In2AlSb3 (space group I-4m2) | r2SCAN+rVV10 | average vibrational frequency of the indium atoms: 117 cm^-1 | average vibrational frequency of the aluminum atoms: 264 cm^-1 | average vibrational frequency of the antimony atoms: 122 cm^-1